Simulation summary

1. Nb2PtPd9 [P4/mmm], neutral Pd vacancy (site 3 of 4), 24-atom cell, from the pure elements: rev-vdW-DF2 (remark: doubtful: it includes the strain energy of another functional's geometry) E_form 2.1 eV
2. HfZrCS [P-3m1, no. 164], neutral point defect V_C (next to 6 Hf), 32-site supercell, all Δμ = 0 relative to the elemental phases: r2SCAN+SOC (remark: doubtful: it includes the strain energy of another functional's geometry) E_form 3.6 eV
3. CsCl-type CaPd, neutral point defect B_i, 32-atom supercell, Ca-rich conditions: PBEsol E_form 1.5 eV
4. SrZnSbF [P4/nmm, no. 129], neutral point defect Zn_i, 32-site supercell, all Δμ = 0 relative to the elemental phases: PBEsol E_form 2.1 eV
5. Ta2Nb6AsP7 [Amm2, no. 38], neutral point defect P_i, 32-site supercell, all Δμ = 0 relative to the elemental phases: HSE06 (remark: doubtful: it includes the strain energy of another functional's geometry) E_form 3.0 eV
6. ordered Rb0.8K0.2H [R-3m, no. 166], neutral point defect K_i, 40-site supercell, all Δμ = 0 relative to the elemental phases: r2SCAN+D4 E_form 2.4 eV
7. Hf4Ti2Al3C3 [C2/c, no. 15], neutral point defect V_Al (site 2 of 2), 24-site supercell, all Δμ = 0 relative to the elemental phases: LDA (remark: doubtful: it includes the strain energy of another functional's geometry) E_form 3.0 eV
8. Ba2Au3 [R-3m, no. 166], neutral point defect V_Ba, 35-atom supercell, Au-rich conditions: PBEsol E_form 1.4 eV
9. KPO2F2 [Pnma, no. 62], neutral point defect V_P, 24-site supercell, all Δμ = 0 relative to the elemental phases: r2SCAN+D3(BJ) E_form 10.8 eV
10. MgIn2SnO6 [R3, no. 146], neutral point defect Mg_Sn, 40-site supercell, all Δμ = 0 relative to the elemental phases: PBEsol E_form 2.3 eV
11. BaCaRu2O8 [R-3, no. 148], neutral point defect V_O (3-fold site), 36-site supercell, all Δμ = 0 relative to the elemental phases: HSE06 (remark: doubtful: it includes the strain energy of another functional's geometry) E_form 1.6 eV
12. Ba2Zn4InGe3 [P-4m2, no. 115], neutral point defect N_i, 30-site supercell, all Δμ = 0 relative to the elemental phases: BEEF-vdW (remark: doubtful: it includes the strain energy of another functional's geometry) E_form 1.2 eV